Within PBEsol ΔSCF on r2SCAN+rVV10 geometries, a surface Ti atom (bonded to 5 N, and to C of the adsorbate; level with the adsorbate-free surface's top heavy atom) beside the adsorbed product of the step CoCp(CO)2 → Co(C5H5)(CO)* + CO* on clean TiN(100) (coverage 0.86 per nm²) (remark: its lab check passed, but had no case like this; its calibration, in a metal, may not carry over; the product may have lower forms) is found to have a core-level Ti 2p3/2 binding energy (from the Fermi level, calibrated to one measured line) of 454.70 eV.